Calculated properties

1. pristine tungsten (110) substrate, surface W atom (bonded to 10 W, and to O and N of the adsorbate; 0.1 Å above the adsorbate-free surface's top heavy atom) beside intact adsorbed NO, adsorbate coverage of 0.88 per nm²: PBEsol ΔSCF on r2SCAN+rVV10 geometries (remark: its lab check passed, but had no case like this; at best metastable, as a reacted form is lower) W 4f7/2 core-level binding energy (CLBE, Fermi-level reference, aligned to one measured peak) 31.65 eV, E_B(W 4f7/2) − E_B(substrate W 4f7/2) 0.25 eV